Formula & Symmetry & Case & Functional & Plasma energy of the free electrons [eV] \\
\hline
Y$_2$Zr$_3$Si$_4$ & P4$_1$2$_1$2, tetragonal & - & r²SCAN, from the optical spectrum & 1.59 \\
Fe$_5$Co$_4$ & I4/mmm, tetragonal & - & r²SCAN, from the optical spectrum & 6.83 \\
TaNbW & Fmm2, orthorhombic & - & r²SCAN, from the optical spectrum & 7.62 \\
YNiB$_4$ & I4/mmm, tetragonal & - & r²SCAN, from the optical spectrum & 2.76 \\
PbLa3O2 & I4/mmm & - & r²SCAN, from the optical spectrum & 3.08 \\
HfTa2C & Cmmm & - & r²SCAN, from the optical spectrum & 4.62 \\
In$_3$Te$_2$Se$_2$ & R$\bar{3}$m, rhombohedral & - & r²SCAN+rVV10, from the optical spectrum & 3.27 \\
Ti$_8$Al$_4$CN$_3$ & P$\bar{3}$m1, trigonal & - & r²SCAN, from the optical spectrum & 3.21 \\
Ta$_2$Ni$_3$Si Laves phase & - & wavelength: 633, thickness: 10 & PBEsol, from the optical spectrum & 2.97 \\
MgNiIn$_4$ & P4/mmm, tetragonal & - & r²SCAN+rVV10, from the optical spectrum & 6.46 \\
Ti$_2$CN & Imma, orthorhombic & - & r²SCAN, from the optical spectrum & 5.73 \\
Zr8C3N2 & R-3m & - & r²SCAN, from the optical spectrum & 2.89 \\